Computed values

According to rev-vdW-DF2//r2SCAN+rVV10, dicobalt hexacarbonyl tert-butylacetylene adsorbed on bare α-quartz SiO2(0001), closed by siloxane bridges (intact molecule, surface coverage 0.70 nm^-2) (remark: not checked against measurements) has a ΔE_ads (negative means binding) of -0.64 eV.